crystal, system, method, net number of unpaired spins at a separation of 1.2 Å, net number of unpaired spins at a separation of 1.3 Å, net number of unpaired spins at a separation of 1.4 Å, net number of unpaired spins at a separation of 1.5 Å, net number of unpaired spins at a separation of 1.6 Å, net number of unpaired spins at a separation of 1.8 Å
pair of neutral Ca and Ag atoms in vacuum, "lowest-energy state found, separate α and β spatial orbitals", scalar-relativistic r2SCAN, 1, 1, 1, 1, 1, 1